Relaxed structures from a DFT study of Co on Ta's site at the top of the slip by 1/2[1-11] on (110) in Ta (Im-3m)

They can include metastable forms and reference structures, such as a clean host or a free molecule. Learned potentials proposed many of the starting structures, and made any amorphous part.

A guest at one site (CoTa107, net moment 0.4 μB), relaxed in r2SCAN with the slip held:
108
Lattice="7.6326 -5.3971 0 1.9081 10.7941 0 -1.4311 0 21.1746" pbc="T T T"
Ta 5.801 -4.041 1.091
Ta 7.652 -1.421 1.09
Ta 1.889 -1.278 1.09
Ta 4.77 -1.349 1.091
Co 0.954 1.349 1.094
Ta 3.74 1.344 1.089
Ta 6.661 1.326 1.089
Ta 5.724 4.048 1.09
Ta 8.568 4.019 1.089
Ta 2.882 4.076 1.091
Ta 1.908 6.746 1.089
Ta 4.788 6.77 1.09
Ta 3.82 -2.696 3.416
Ta 0.021 0.03 3.365
Ta 2.876 -0.01 3.449
Ta 5.721 -0.002 3.416
Ta 1.887 2.669 3.368
Ta 4.762 2.693 3.412
Ta 7.633 2.698 3.42
Ta 0.951 5.387 3.413
Ta 3.816 5.397 3.42
Ta 6.688 5.401 3.414
Ta 2.866 8.105 3.412
Ta 6.663 -2.688 3.45
Ta 5.733 -4.058 5.737
Ta 7.642 -1.353 5.739
Ta 1.9 -1.345 5.739
Ta 6.676 1.345 5.736
Ta 0.953 1.35 5.723
Ta 3.808 1.36 5.735
Ta 2.857 4.043 5.726
Ta 5.725 4.047 5.733
Ta 8.592 4.053 5.726
Ta 1.908 6.746 5.733
Ta 4.773 6.75 5.736
Ta 4.77 -1.349 5.756
Ta 3.816 -2.701 8.098
Ta 6.679 -2.7 8.088
Ta 0.002 0 8.087
Ta 2.865 0 8.085
Ta 5.725 -0.003 8.1
Ta 1.908 2.701 8.088
Ta 4.77 2.7 8.087
Ta 7.632 2.7 8.087
Ta 0.953 5.401 8.089
Ta 3.815 5.398 8.087
Ta 6.678 5.394 8.088
Ta 2.861 8.095 8.089
Ta 5.247 -2.697 10.58
Ta 1.431 -0.001 10.576
Ta 4.294 0 10.58
Ta 7.158 0 10.583
Ta 0.478 2.697 10.58
Ta 3.342 2.699 10.578
Ta 6.204 2.699 10.579
Ta 2.386 5.395 10.58
Ta 5.245 5.397 10.577
Ta 8.108 5.399 10.581
Ta 1.43 8.095 10.58
Ta 4.29 8.097 10.58
Ta 6.205 -1.352 12.937
Ta 3.338 -1.348 12.929
Ta -0.478 1.35 12.936
Ta 2.384 1.35 12.934
Ta 5.251 1.349 12.933
Ta 1.435 4.047 12.934
Ta 4.294 4.048 12.929
Ta 7.153 4.046 12.933
Ta 0.478 6.744 12.931
Ta 3.336 6.746 12.931
Ta 6.201 6.748 12.935
Ta 2.382 9.448 12.934
Ta 4.295 0.002 15.245
Ta 4.292 8.096 15.245
Ta 5.246 -2.697 15.263
Ta 1.431 -0.002 15.261
Ta 7.157 0 15.258
Ta 0.479 2.698 15.26
Ta 3.342 2.7 15.257
Ta 6.202 2.698 15.259
Ta 2.386 5.396 15.26
Ta 5.246 5.397 15.256
Ta 8.107 5.396 15.26
Ta 1.43 8.094 15.257
Ta 6.211 -1.351 17.604
Ta 3.34 -1.348 17.581
Ta -0.477 1.349 17.617
Ta 5.242 1.346 17.603
Ta 2.377 1.359 17.604
Ta 1.425 4.04 17.617
Ta 4.293 4.049 17.606
Ta 7.161 4.054 17.617
Ta 0.477 6.745 17.606
Ta 6.209 6.736 17.604
Ta 3.344 6.751 17.603
Ta 2.376 9.447 17.603
Ta 5.23 -2.686 19.91
Ta 1.451 -0.014 19.91
Ta 4.29 -0.002 19.943
Ta 7.15 -0.009 19.946
Ta 3.33 2.694 19.946
Ta 6.202 2.701 19.937
Ta 2.383 5.396 19.937
Ta 5.257 5.403 19.946
Ta 1.435 8.106 19.945
Ta 4.297 8.098 19.944
Ta 0.452 2.664 19.998
Ta 8.135 5.43 19.996

A guest at one site (CoTa107, net moment 0.8 μB), relaxed in r2SCAN with the slip held:
108
Lattice="7.6326 -5.3971 0 1.9081 10.7941 0 -1.4311 0 21.1746" pbc="T T T"
Ta 5.722 -4.047 1.102
Ta 1.91 -1.351 1.101
Ta 4.769 -1.347 1.093
Ta 7.633 -1.349 1.102
Ta 6.678 1.346 1.105
Ta 0.956 1.354 1.097
Ta 3.819 1.353 1.103
Ta 2.863 4.05 1.105
Ta 5.723 4.046 1.104
Ta 8.585 4.044 1.098
Ta 1.908 6.743 1.104
Ta 4.769 6.744 1.093
Ta 3.817 -2.7 3.421
Ta 6.696 -2.701 3.442
Ta 0.002 -0.001 3.436
Ta 2.859 0.018 3.433
Ta 6.683 5.379 3.434
Ta 2.847 8.097 3.445
Ta 5.728 -0.005 3.453
Ta 1.907 2.706 3.457
Ta 4.769 2.698 3.454
Ta 7.633 2.694 3.458
Ta 0.951 5.399 3.457
Ta 3.81 5.402 3.454
Ta 5.707 -4.029 5.721
Ta 1.929 -1.368 5.72
Ta 4.776 -1.357 5.764
Ta 7.638 -1.372 5.784
Ta 0.948 1.312 5.794
Ta 6.68 1.332 5.786
Ta 3.819 1.351 5.775
Ta 5.721 4.045 5.775
Ta 2.858 4.065 5.785
Ta 8.594 4.086 5.796
Ta 1.902 6.771 5.785
Ta 4.764 6.752 5.764
Co 0.005 0.001 7.935
Ta 6.724 5.373 8.05
Ta 6.734 -2.917 8.112
Ta 3.818 -2.7 8.098
Ta 5.71 -0.125 8.13
Ta 2.815 0.024 8.052
Ta 1.935 2.737 8.126
Ta 4.769 2.698 8.116
Ta 7.606 2.663 8.128
Ta 0.954 5.398 8.136
Ta 3.828 5.522 8.129
Ta 2.806 8.31 8.109
Ta 5.264 -2.689 10.549
Ta 1.372 0.031 10.474
Ta 8.166 5.367 10.471
Ta 4.276 8.096 10.547
Ta 4.239 0.005 10.563
Ta 7.13 0.026 10.603
Ta 3.341 2.695 10.599
Ta 6.198 2.7 10.598
Ta 0.484 2.77 10.601
Ta 2.414 5.364 10.603
Ta 5.303 5.399 10.56
Ta 1.427 8.015 10.601
Ta 3.336 -1.361 12.915
Ta 6.192 -1.351 12.928
Ta -0.486 1.342 12.888
Ta 2.369 1.331 12.906
Ta 5.233 1.347 12.928
Ta 1.433 4.045 12.933
Ta 4.306 4.053 12.926
Ta 7.171 4.067 12.902
Ta 0.474 6.749 12.934
Ta 3.348 6.749 12.927
Ta 6.207 6.758 12.914
Ta 2.396 9.448 12.889
Ta 5.253 -2.702 15.237
Ta 1.429 -0.004 15.234
Ta 4.291 -0.007 15.239
Ta 0.482 2.689 15.239
Ta 3.343 2.693 15.245
Ta 6.196 2.705 15.243
Ta 5.25 5.404 15.236
Ta 8.112 5.401 15.233
Ta 1.426 8.104 15.237
Ta 4.29 8.099 15.236
Ta 7.153 -0.001 15.25
Ta 2.387 5.398 15.251
Ta 3.341 -1.349 17.586
Ta 6.205 -1.349 17.59
Ta -0.474 1.349 17.585
Ta 2.386 1.348 17.588
Ta 5.249 1.351 17.594
Ta 1.432 4.046 17.591
Ta 4.289 4.048 17.59
Ta 7.152 4.049 17.586
Ta 0.476 6.747 17.589
Ta 3.337 6.748 17.589
Ta 6.203 6.748 17.585
Ta 2.384 9.442 17.582
Ta 5.248 -2.701 19.931
Ta 1.428 0 19.928
Ta 4.293 0.001 19.933
Ta 7.154 0.001 19.932
Ta 0.478 2.699 19.93
Ta 3.341 2.699 19.934
Ta 6.2 2.698 19.932
Ta 2.384 5.396 19.933
Ta 5.251 5.397 19.929
Ta 8.109 5.396 19.927
Ta 1.43 8.097 19.932
Ta 4.294 8.096 19.924

A guest at one site (CoTa107, net moment 0.8 μB), relaxed in r2SCAN with the slip held:
108
Lattice="7.6326 -5.3971 0 1.9081 10.7941 0 -1.4311 0 21.1746" pbc="T T T"
Ta 5.732 -4.057 1.103
Ta 4.769 -1.35 1.076
Ta 7.643 -1.35 1.103
Ta 1.897 -1.346 1.104
Ta 6.676 1.344 1.103
Ta 0.955 1.351 1.111
Ta 3.809 1.358 1.102
Ta 2.858 4.042 1.115
Ta 5.724 4.047 1.105
Ta 8.591 4.053 1.115
Ta 1.909 6.746 1.106
Ta 4.774 6.752 1.104
Ta 3.82 -2.696 3.447
Ta 6.661 -2.688 3.408
Ta 2.88 -0.012 3.408
Ta 5.72 -0.003 3.446
Ta 4.763 2.695 3.448
Ta 7.633 2.698 3.444
Ta 3.815 5.398 3.443
Ta 6.686 5.402 3.449
Ta 0.026 0.035 3.488
Ta 1.884 2.663 3.489
Ta 0.949 5.388 3.451
Ta 2.866 8.105 3.451
Ta 5.792 -4.044 5.746
Co 0.954 1.349 5.729
Ta 3.749 1.346 5.743
Ta 6.663 1.327 5.749
Ta 4.787 6.768 5.75
Ta 4.77 -1.35 5.755
Ta 7.65 -1.423 5.751
Ta 1.89 -1.276 5.751
Ta 5.724 4.048 5.755
Ta 8.571 4.025 5.751
Ta 2.877 4.072 5.752
Ta 1.909 6.747 5.756
Ta 0.022 0.028 8.022
Ta 1.887 2.67 8.025
Ta 3.809 -2.699 8.087
Ta 6.659 -2.688 8.116
Ta 2.882 -0.012 8.112
Ta 5.733 -0.002 8.085
Ta 4.761 2.682 8.081
Ta 7.634 2.707 8.093
Ta 0.953 5.382 8.089
Ta 3.814 5.39 8.093
Ta 6.686 5.411 8.081
Ta 2.865 8.114 8.088
Ta 3.328 2.696 10.55
Ta 8.122 5.399 10.548
Ta 5.24 -2.7 10.591
Ta 1.426 -0.003 10.551
Ta 4.302 0.005 10.588
Ta 7.157 0.007 10.575
Ta 0.482 2.7 10.553
Ta 6.199 2.702 10.571
Ta 2.385 5.396 10.578
Ta 5.25 5.397 10.573
Ta 1.43 8.092 10.578
Ta 4.29 8.089 10.575
Ta 3.339 -1.348 12.927
Ta 6.204 -1.35 12.927
Ta -0.475 1.349 12.919
Ta 2.383 1.349 12.917
Ta 5.245 1.352 12.923
Ta 1.432 4.044 12.921
Ta 4.291 4.049 12.921
Ta 7.157 4.047 12.921
Ta 0.478 6.745 12.927
Ta 3.338 6.747 12.927
Ta 6.205 6.745 12.925
Ta 2.384 9.447 12.92
Ta 5.247 -2.698 15.245
Ta 1.43 0 15.241
Ta 4.293 0 15.246
Ta 7.158 -0.001 15.249
Ta 0.479 2.697 15.246
Ta 3.341 2.699 15.242
Ta 6.201 2.697 15.248
Ta 2.387 5.397 15.248
Ta 5.247 5.397 15.245
Ta 8.107 5.398 15.245
Ta 1.429 8.096 15.246
Ta 4.292 8.097 15.248
Ta 6.205 -1.352 17.596
Ta 3.338 -1.348 17.59
Ta -0.479 1.35 17.594
Ta 2.382 1.35 17.592
Ta 5.251 1.349 17.593
Ta 1.436 4.049 17.594
Ta 4.294 4.048 17.59
Ta 7.153 4.046 17.593
Ta 0.478 6.745 17.591
Ta 3.337 6.746 17.593
Ta 6.203 6.747 17.594
Ta 2.382 9.447 17.595
Ta 5.246 -2.696 19.942
Ta 1.432 -0.002 19.941
Ta 4.295 0.002 19.923
Ta 7.156 -0.001 19.937
Ta 0.48 2.699 19.936
Ta 3.342 2.699 19.936
Ta 6.202 2.698 19.94
Ta 2.386 5.396 19.94
Ta 5.246 5.397 19.936
Ta 8.107 5.397 19.937
Ta 1.429 8.096 19.937
Ta 4.29 8.094 19.923

A guest at one site (CoTa107, net moment 0.5 μB), relaxed in r2SCAN with the slip held:
108
Lattice="7.6326 -5.3971 0 1.9081 10.7941 0 -1.4311 0 21.1746" pbc="T T T"
Ta 5.71 -4.037 1.073
Ta 1.924 -1.362 1.073
Ta 4.767 -1.353 1.105
Ta 7.63 -1.359 1.108
Ta 3.807 1.344 1.107
Ta 6.679 1.35 1.101
Ta 2.861 4.048 1.101
Ta 5.733 4.054 1.109
Ta 1.911 6.756 1.108
Ta 4.774 6.75 1.105
Ta 0.933 1.317 1.158
Ta 8.608 4.08 1.156
Ta 6.697 -2.766 3.428
Ta 3.817 -2.698 3.427
Co 0 0 3.429
Ta 2.792 -0.006 3.428
Ta 5.705 -0.023 3.431
Ta 1.926 2.727 3.433
Ta 4.771 2.698 3.433
Ta 7.614 2.67 3.432
Ta 0.954 5.397 3.433
Ta 3.835 5.42 3.431
Ta 6.749 5.403 3.43
Ta 2.844 8.164 3.428
Ta 4.769 -1.352 5.734
Ta 7.631 -1.358 5.733
Ta 0.932 1.313 5.683
Ta 3.808 1.344 5.734
Ta 6.681 1.351 5.741
Ta 2.86 4.047 5.741
Ta 5.731 4.052 5.734
Ta 8.608 4.084 5.684
Ta 4.772 6.749 5.734
Ta 1.91 6.756 5.732
Ta 5.708 -4.033 5.762
Ta 1.925 -1.363 5.763
Ta 3.817 -2.7 8.1
Ta 6.688 -2.7 8.087
Ta 0 -0.001 8.073
Ta 2.858 -0.001 8.084
Ta 5.725 -0.003 8.086
Ta 1.904 2.691 8.074
Ta 4.77 2.699 8.082
Ta 7.636 2.709 8.074
Ta 0.953 5.398 8.086
Ta 3.815 5.399 8.085
Ta 6.685 5.397 8.083
Ta 2.853 8.097 8.088
Ta 5.251 -2.697 10.577
Ta 1.427 0 10.571
Ta 4.292 0 10.575
Ta 7.155 0.001 10.576
Ta 0.482 2.7 10.57
Ta 3.339 2.7 10.571
Ta 6.2 2.697 10.571
Ta 2.386 5.398 10.576
Ta 5.248 5.395 10.574
Ta 8.113 5.397 10.572
Ta 1.426 8.095 10.57
Ta 4.293 8.095 10.577
Ta 3.341 -1.349 12.928
Ta 6.203 -1.35 12.931
Ta -0.475 1.349 12.929
Ta 2.387 1.349 12.926
Ta 5.249 1.348 12.929
Ta 1.432 4.047 12.928
Ta 4.292 4.048 12.928
Ta 7.152 4.049 12.929
Ta 0.476 6.746 12.928
Ta 3.339 6.747 12.929
Ta 6.2 6.747 12.928
Ta 2.384 9.445 12.925
Ta 7.156 0.001 15.25
Ta 3.34 2.698 15.249
Ta 2.384 5.396 15.25
Ta 4.292 8.097 15.246
Ta 5.25 -2.702 15.253
Ta 1.43 0.001 15.251
Ta 4.296 -0.001 15.251
Ta 0.481 2.699 15.252
Ta 6.2 2.697 15.253
Ta 5.248 5.397 15.252
Ta 8.108 5.398 15.253
Ta 1.428 8.099 15.252
Ta 3.341 -1.349 17.587
Ta 6.203 -1.348 17.6
Ta -0.476 1.35 17.601
Ta 2.387 1.349 17.599
Ta 5.248 1.349 17.602
Ta 1.432 4.046 17.602
Ta 4.291 4.047 17.599
Ta 7.153 4.048 17.601
Ta 0.476 6.745 17.599
Ta 3.337 6.747 17.586
Ta 6.201 6.748 17.604
Ta 2.386 9.443 17.604
Ta 5.258 -2.702 19.942
Ta 1.424 0.008 19.941
Ta 4.29 -0.005 19.94
Ta 7.155 0 19.945
Ta 3.338 2.699 19.944
Ta 2.389 5.402 19.94
Ta 5.255 5.389 19.943
Ta 1.421 8.099 19.941
Ta 4.293 8.095 19.917
Ta 0.473 2.69 19.956
Ta 6.206 2.706 19.955
Ta 8.11 5.397 19.954

A guest at one site (CoTa107, net moment 0.4 μB), relaxed in r2SCAN with the slip held:
108
Lattice="7.6326 -5.3971 0 1.9081 10.7941 0 -1.4311 0 21.1746" pbc="T T T"
Ta 1.931 -1.316 1.022
Ta 3.793 1.315 1.023
Ta 5.729 -4.044 1.075
Ta 4.788 -1.363 1.108
Ta 7.63 -1.352 1.074
Ta 6.669 1.343 1.072
Ta 0.937 1.364 1.108
Ta 2.859 4.038 1.073
Ta 5.724 4.046 1.078
Ta 8.595 4.054 1.073
Ta 1.908 6.748 1.078
Ta 4.774 6.757 1.072
Ta 3.807 -2.695 3.418
Ta 6.679 -2.698 3.443
Ta 0.007 -0.007 3.419
Ta 2.862 -0.001 3.406
Ta 5.717 0.008 3.418
Ta 1.918 2.694 3.419
Ta 4.766 2.692 3.404
Ta 7.633 2.698 3.418
Ta 0.951 5.393 3.419
Ta 3.816 5.397 3.416
Ta 6.681 5.401 3.419
Ta 2.866 8.103 3.404
Ta 4.772 -1.352 5.736
Ta 1.907 -1.349 5.739
Ta 3.818 1.348 5.739
Ta 6.68 1.349 5.741
Ta 0.953 1.351 5.737
Ta 2.863 4.047 5.74
Ta 5.723 4.047 5.738
Ta 8.585 4.05 5.742
Ta 1.908 6.749 5.738
Ta 4.769 6.747 5.741
Ta 5.721 -4.05 5.752
Ta 7.636 -1.348 5.752
Ta 3.813 -2.699 8.093
Ta 6.681 -2.699 8.099
Ta 0.001 0.002 8.094
Ta 2.865 0 8.096
Ta 5.724 -0.001 8.093
Ta 1.911 2.698 8.095
Ta 4.772 2.697 8.094
Ta 7.632 2.699 8.096
Ta 0.956 5.397 8.096
Ta 3.815 5.397 8.097
Ta 6.676 5.397 8.096
Ta 2.858 8.097 8.096
Ta 5.245 -2.698 10.581
Ta 1.429 0 10.584
Ta 4.293 -0.002 10.586
Ta 7.158 0 10.584
Ta 0.48 2.699 10.587
Ta 3.343 2.697 10.584
Ta 6.202 2.698 10.584
Ta 2.387 5.397 10.583
Ta 5.245 5.397 10.584
Ta 8.11 5.398 10.587
Ta 1.429 8.097 10.586
Ta 4.291 8.096 10.585
Ta 3.34 -1.351 12.943
Ta 6.205 -1.347 12.928
Ta 2.386 1.349 12.941
Ta 5.249 1.348 12.938
Ta -0.479 1.352 12.945
Ta 1.432 4.047 12.94
Ta 4.293 4.045 12.942
Ta 7.154 4.048 12.939
Ta 0.479 6.747 12.942
Ta 3.338 6.748 12.94
Ta 6.198 6.745 12.928
Ta 2.383 9.446 12.941
Ta 5.247 -2.699 15.237
Ta 1.431 0.001 15.274
Ta 4.286 0.007 15.262
Ta 7.153 -0.004 15.261
Ta 0.487 2.695 15.262
Ta 3.335 2.691 15.277
Ta 6.201 2.699 15.262
Ta 2.386 5.397 15.265
Ta 5.251 5.401 15.261
Ta 8.117 5.389 15.262
Ta 1.436 8.102 15.276
Ta 4.283 8.1 15.262
Ta 3.356 -1.364 17.572
Ta 6.197 -1.353 17.605
Ta 5.239 1.343 17.607
Ta -0.495 1.363 17.573
Ta 1.427 4.037 17.608
Ta 4.294 4.047 17.602
Ta 7.165 4.055 17.608
Ta 0.478 6.748 17.602
Ta 6.204 6.749 17.606
Ta 3.342 6.757 17.607
Ta 2.362 1.316 17.658
Ta 2.408 9.479 17.657
Ta 6.278 -5.39 19.929
Ta 5.247 -2.699 19.927
Co 1.431 0 19.927
Ta 4.216 -0.007 19.926
Ta 7.138 -0.023 19.926
Ta 0.496 2.628 19.928
Ta 3.359 2.725 19.927
Ta 6.201 2.699 19.927
Ta 2.385 5.397 19.927
Ta 5.265 5.42 19.929
Ta 1.411 8.069 19.928
Ta 4.274 8.166 19.927
